Calculations on the etch step *Al + *NH2 + HF(g) + NH3(g) → *Al-F + NH3(g) + NH3(g) (HF turning NH2 into NH3, with NH3 as the proton's relay) on AlN(10-10) facet whose top Al atoms each carry one NH2 and whose top N atoms each carry one H (supercell cross-section 0.93 nm²) with r2SCAN+rVV10 (remark: not checked against measurements) yield a ΔE_ads of the co-adsorbed reactant pair (negative if favorable) of -1.23 eV, a reaction energy ΔEr (free reactants → free products) of -1.44 eV and a reaction energy from separated reactants to adsorbed products of -1.53 eV.
With HSE06-D3(BJ)//r2SCAN+rVV10, we obtain for the etch step *Zn + *OH + HF(g) + NH3(g) → *Zn-F + H2O(g) + NH3(g) (HF turning OH into H2O, with NH3 as the proton's relay) on wurtzite ZnO(0001) surface bearing 5.6 bridging OH groups per nm² (supercell cross-section 1.08 nm²) (remark: not checked against measurements; the polar slab has an unscreened field) a ΔE_ads of the co-adsorbed reactant pair (negative if favorable) of -1.09 eV, a reaction energy ΔEr (free reactants → free products) of -0.27 eV, an overall reaction energy at the best site identified (reactants and products both separated) of -0.48 eV and a reaction energy from separated reactants to adsorbed products of -2.20 eV.